* InS (I4/mcm, no. 140), +1.5% uniaxial strain along [110]: DFT (PBE) calculated electronic band gap 0.22 eV; vs experiment: unstrained InS (β, orthorhombic, Pnnm): band gap = 2.07 eV (indirect)
* Zr2As3PS12 (Pm), +1.5% shear strain between [001] and [010]: r2SCAN+D3(BJ) calculated electronic band gap 1.47 eV
* TeSe (P3221, no. 154), -0.8% biaxial strain in the (0001) plane: PBE+D3(BJ) (remark: doubtful: the gap is so narrow that the bands may be crossed or inverted) calculated electronic band gap 0.04 eV; vs experiment: unstrained Se0.5Te0.5 (alloy, P3121): optical gap = 0.75 eV (approximate, nominal composition, optical absorption)
* hexagonal BN, -1.2% biaxial strain in the (0001) plane: GW (G0W0 from PBE) calculated electronic band gap 5.29 eV; vs experiment: unstrained BN (hexagonal, P63/mmc): band gap = 6.4 eV (approximate)
* BaSrZr2O6 (Fm-3m): HSE06@PBE calculated electronic band gap 5.15 eV
* Ba2TaIrO6 (P4/mmm, no. 123), +4.5% biaxial strain in the (001) plane: r2SCAN meta-GGA calculated electronic band gap 0.00 eV
* In2PI (P3m1, no. 156), -0.8% biaxial strain in the (0001) plane: DFT-LDA calculated electronic band gap 0.00 eV
* Cd2VAsO7 (C2/m), C2/m order with 0% unlike pairs: DFT (PBE) calculated electronic band gap 2.36 eV
* BPO4 (P3221, no. 154), at 15 GPa: DFT (PBEsol) calculated electronic band gap 7.73 eV
* Ti3Nb3Al2C4 (P-3m1, no. 164): r2SCAN meta-GGA calculated electronic band gap 0.00 eV
* ordered Si0.5Ge0.5 (R-3m, no. 166): GW (G0W0 from PBE) calculated electronic band gap 0.90 eV; vs experiment: Si0.5Ge0.5 (alloy, amorphous): optical gap = 1.43 eV (film, hydrogenated a-Si,Ge:H, about 50 at.% Ge, magnetron sputtered, Tauc plot)
* SnGeSeTe (Pm, no. 6): HSE06 hybrid DFT calculated electronic band gap 0.91 eV
* ordered Mg0.5Hg0.5Se (P3m1, no. 156): AM05 calculated electronic band gap 0.30 eV
* YScSi2O7 (C2, no. 5): HSEsol calculated electronic band gap 6.69 eV
* t-Se, -1.5% uniaxial strain along [11-20]: PBE+D3(BJ) calculated electronic band gap 0.40 eV; vs experiment: unstrained Se (hexagonal, P3121): band gap = 1.74 eV (300 K, direct)
* MgCd2Zn3O6 (P3m1, no. 156): HSE06 hybrid DFT calculated electronic band gap 1.44 eV